When the scandium chromium carbide ScCrC2 [P63/mmc, #194] (non-spin-polarized) is calculated with r2SCAN meta-GGA, the density is 4.91 g/cm³, the cohesive energy is 6.05 eV/atom and the states at Fermi level is 0.432 per eV per atom.
When the Y-Ni-Ga compound YNi3Ga2 [P6/mmm, #191] is calculated with r2SCAN meta-GGA, the density is 7.63 g/cm³, the energy above competing phases is 14 meV/atom, the cohesive energy is 4.51 eV/atom and the states at Fermi level is 0.47 per eV per atom.
When SrPd3H [P4mm] (element: H) is calculated with r2SCAN meta-GGA, the mean binding energy of the H is 0.53 eV per atom, the swelling with the H, against the emptied crystal is 2.4 %, the energy above rivals with all the H removed is 169 meV per atom, the size of the swelling with its H is 2.4 % and the mean binding energy of H is 0.53 eV.
We ran r2SCAN+rVV10 on Mn3Ni6Tl [I4/mmm] and found that its formation energy is -0.05 eV/atom.